Simulation summary

When 1L-ZrS3 on a Bi (0001) electrode is calculated with r2SCAN+rVV10 with HSE06 band edges (remark: this method failed a lab check: a barrier's change between two contacts, against spectra), the electron barrier height is 0.111 eV and the hole barrier height is 1.91 eV. We ran r2SCAN+rVV10 with HSE06 band edges on hcp Lu (0001)/cubic Si (111), lattice match 2 (remark: this method failed a lab check: a barrier's change between two metals on one substrate) and found that its electron barrier height is 0.367 eV and its hole barrier height is 0.749 eV. We ran r2SCAN+rVV10 with HSE06 band edges on monolayer arsenene on Ti(0001) (remark: the sheet didn't stay whole; this method failed a lab check: a barrier's change between two contacts, against spectra) and found that its electron barrier height is 1.17 eV and its hole barrier height is 0.940 eV. We ran r2SCAN+rVV10 with HSE06 band edges on cubic Sr3SnO (110)/rhombohedral BaTiO3 (11-20) (remark: this method failed a lab check: a barrier's change between two metals on one substrate) and found that its electron barrier height is 0.198 eV and its hole barrier height is 3.47 eV. When orthorhombic Mo2C (010)/tetragonal Sr3SiO5 (110) is calculated with r2SCAN+rVV10 with HSE06 band edges (remark: this method failed a lab check: a barrier's change between two metals on one substrate), the electron barrier height is 2.32 eV and the hole barrier height is 3.29 eV. When hexagonal Ti (0001)/cubic Ca3BiN (100), lattice match 2 is calculated with r2SCAN+rVV10 with HSE06 band edges (remark: this method failed a lab check: a barrier's change between two metals on one substrate), the electron barrier height is 0.302 eV. We ran r2SCAN+rVV10 with HSE06 band edges on cubic SrMg (110)/cubic ZnS (110) (remark: this method failed a lab check: a barrier's change between two metals on one substrate) and found that its electron barrier height is 1.36 eV and its hole barrier height is 2.05 eV. We ran r2SCAN+rVV10 with HSE06 band edges on R-3m Y2C(10-14) on C2/c LuNbO4(010) (remark: this method failed a lab check: a barrier's change between two metals on one substrate) and found that its electron barrier height is 0.495 eV and its hole barrier height is 4.71 eV. When a Ru contact on InGaAs2 (001) is calculated with r2SCAN with HSE06 band edges (remark: this method failed a lab check: a barrier's change between two contacts on one III–V crystal; this method failed a lab check: a barrier's change between two nitrides or other such compounds on Si or Ge), the electron barrier height is -0.0763 eV and the hole barrier height is 0.595 eV. We ran r2SCAN+rVV10 with HSE06 band edges on fcc Pb (110)/cubic CuBr (110) (remark: this method failed a lab check: a barrier's change between two metals on one substrate) and found that its electron barrier height is 1.27 eV and its hole barrier height is 0.920 eV. We ran r2SCAN+rVV10 with HSE06 band edges on P63/mmc Zr(0001) on P21/c GeS2(001) (remark: this method failed a lab check: a barrier's change between two metals on one substrate) and found that its electron barrier height is 1.15 eV and its hole barrier height is 2.31 eV. When Ta on Si is measured, the Schottky barrier for electrons is 0.58 eV (n-type Si). When bcc Ta (110)/cubic Si (110) is calculated with r2SCAN+rVV10 with HSE06 band edges (remark: this method failed a lab check: a barrier's change between two metals on one substrate), the electron barrier height is 0.564 eV and the hole barrier height is 0.552 eV. When cubic TiRu (100)/orthorhombic Ba2PdF6 (100) is calculated with r2SCAN+rVV10 with HSE06 band edges (remark: this method failed a lab check: a barrier's change between two metals on one substrate), the electron barrier height is 1.30 eV and the hole barrier height is 2.73 eV. We ran r2SCAN+rVV10 with HSE06 band edges on cubic RhSi (100)/hexagonal GaN (10-10) (remark: this method failed a lab check: a barrier's change between two metals on one substrate) and found that its electron barrier height is 1.00 eV and its hole barrier height is 2.20 eV. We ran r2SCAN+rVV10 with HSE06 band edges on Pm-3m HoHg(110) on P-3m1 Ba3MgNb2O9(11-20) (remark: this method failed a lab check: a barrier's change between two metals on one substrate; 4f levels left out) and found that its electron barrier height is 0.108 eV and its hole barrier height is 4.15 eV. When Pmmn RuB2(110) on P-3m1 CaZn2As2(0001), fit 4 is calculated with r2SCAN+rVV10 with HSE06 band edges (remark: this method failed a lab check: a barrier's change between two metals on one substrate), the electron barrier height is 0.840 eV and the hole barrier height is 0.373 eV. When 1L-WSSe (S side down) on a Ru (0001) electrode is calculated with r2SCAN+rVV10 with HSE06 band edges (remark: this method failed a lab check: a barrier's change between two contacts, against spectra), the electron barrier height is 0.675 eV and the hole barrier height is 1.25 eV. When fcc Al (100)/monoclinic Y2GeO5 (110) is calculated with r2SCAN+rVV10 with HSE06 band edges (remark: this method failed a lab check: a barrier's change between two metals on one substrate), the electron barrier height is 1.48 eV and the hole barrier height is 4.38 eV. We ran r2SCAN with HSE06 band edges on NiSi2 on AlSb(001) (remark: this method failed a lab check: a barrier's change between two contacts on one III–V crystal; this method failed a lab check: a barrier's change between two nitrides or other such compounds on Si or Ge) and found that its electron barrier height is 0.846 eV and its hole barrier height is 0.725 eV. We ran r2SCAN+rVV10 with HSE06 band edges on orthorhombic NiGe (001)/tetragonal Si3Ge (210) [diamond structure (310)] (remark: this method failed a lab check: a barrier's change between two metals on one substrate) and found that its electron barrier height is 0.536 eV and its hole barrier height is 0.289 eV. We ran r2SCAN+rVV10 with HSE06 band edges on fcc Au (100)/rhombohedral Ba2NF (10-14) (remark: this method failed a lab check: a barrier's change between two metals on one substrate) and found that its electron barrier height is 1.09 eV and its hole barrier height is 0.753 eV. When 1L-HfS2 on a Ta (100) electrode is calculated with r2SCAN+rVV10 with HSE06 band edges (remark: the sheet didn't stay whole; this method failed a lab check: a barrier's change between two contacts, against spectra), the electron barrier height is 0.468 eV and the hole barrier height is 1.59 eV. We ran r2SCAN+rVV10 with HSE06 band edges on I41md NbP(001) on Fd-3m Si(100), fit 3 (remark: this method failed a lab check: a barrier's change between two metals on one substrate) and found that its electron barrier height is 0.563 eV and its hole barrier height is 0.552 eV. We ran r2SCAN with HSE06 band edges on a Pt2Ge contact on InAlP2 (001) (remark: this method failed a lab check: a barrier's change between two contacts on one III–V crystal; this method failed a lab check: a barrier's change between two nitrides or other such compounds on Si or Ge) and found that its electron barrier height is 0.937 eV and its hole barrier height is 1.30 eV. When rutile RuO2 (110)/tetragonal CdZnTe2 (001) [zincblende (100)] is calculated with r2SCAN+rVV10 with HSE06 band edges (remark: this method failed a lab check: a barrier's change between two metals on one substrate), the electron barrier height is 0.353 eV and the hole barrier height is 1.18 eV. When P21/m Pt6Si5(001) on R3m GeTe(11-20) is calculated with r2SCAN+rVV10 with HSE06 band edges (remark: this method failed a lab check: a barrier's change between two metals on one substrate), the electron barrier height is 0.738 eV. When C49 ZrSi2 (010)/trigonal La2O2Se (01-11) is calculated with r2SCAN+rVV10 with HSE06 band edges (remark: this method failed a lab check: a barrier's change between two metals on one substrate), the electron barrier height is 0.787 eV and the hole barrier height is 2.47 eV. We ran r2SCAN+rVV10 with HSE06 band edges on Fm-3m Ir(111) on P63mc CdS(10-10) (remark: this method failed a lab check: a barrier's change between two metals on one substrate) and found that its electron barrier height is 0.290 eV and its hole barrier height is 1.90 eV. We ran r2SCAN+rVV10 with HSE06 band edges on Pbcn FeAl3Si2(001) on P-4m2 CdZnTe2(001) [zincblende (100)], fit 3 (remark: this method failed a lab check: a barrier's change between two metals on one substrate) and found that its electron barrier height is 0.178 eV and its hole barrier height is 1.35 eV. We ran r2SCAN+rVV10 with HSE06 band edges on CrB-type TaB (001)/rhombohedral Ca2PI (0001) (remark: this method failed a lab check: a barrier's change between two metals on one substrate) and found that its electron barrier height is 0.394 eV and its hole barrier height is 1.93 eV. We ran r2SCAN with HSE06 band edges on a Lu contact on GaP (001) (remark: this method failed a lab check: a barrier's change between two contacts on one III–V crystal; this method failed a lab check: a barrier's change between two nitrides or other such compounds on Si or Ge) and found that its electron barrier height is 0.783 eV and its hole barrier height is 1.45 eV. When fcc Pt (110)/tetragonal AgAlS2 (101) is calculated with r2SCAN+rVV10 with HSE06 band edges (remark: this method failed a lab check: a barrier's change between two metals on one substrate), the electron barrier height is 1.87 eV and the hole barrier height is 1.32 eV.